DFT results

compound & symmetry & theory & result \\
\hline
HgSi$_2$O$_4$Cl$_2$ & P2$_1$/m, no. 11 & HSE06 hybrid DFT & theoretical E$_g$^dir 4.61 eV \\
CsMgP (cesium magnesium phosphide) & P4/nmm, no. 129 & HSE06 hybrid DFT & theoretical E$_g$^dir 2.02 eV \\
CsAgS (cesium silver sulfide) & P2$_1$3, no. 198 & HSE06 hybrid DFT & theoretical E$_g$^dir 2.27 eV \\
Tl$_3$VO$_4$ (thallium vanadium oxide) & Imm2, no. 44 & r2SCAN meta-GGA & theoretical E$_g$^dir 2.88 eV \\
NaBeSiF$_7$ & R3, no. 146 & r2SCAN meta-GGA & theoretical E$_g$^dir 6.63 eV \\
Na$_2$CuMnF$_6$ (sodium copper manganese fluoride) & P2$_1$/c, no. 14 & r2SCAN meta-GGA & theoretical E$_g$^dir 0.27 eV \\
NaFe$_2$O$_2$N & P2$_1$, no. 4 & HSE06 hybrid DFT & theoretical E$_g$^dir 3.23 eV; crystal density 3.87 g/cm³ \\
ThSn2O4 & I4/mmm & HSE06 hybrid DFT & theoretical E$_g$^dir 2.27 eV \\